Calculated properties

| Formula | Space group | Functional | Net magnetic moment [μB per atom] |
|---|---|---|---|
| VPd5Se | P4/mmm | DFT-PBEsol | 0.24 |